Computed values

PBEsol+D3 predicts that an isolated sheet of CuO₄Sn₃ (+3% in-plane uniaxial strain perpendicular to the shortest lattice vector) (remark: doubtful) has a workfunction of 4.7 eV.